Computed values

crystal, system, theory, remark, thermodynamically stable charge state over the entire 1L-MoS₂ band gap [e]
O dangling bond (backed by two Al) with F in place of the O near the interface of amorphous Al2O3 on monolayer MoS2, 2.1 Å into the amorphous Al2O3 from interface 2, HSE06+D3(BJ), one site in one model; shallow levels aren't counted, 0.00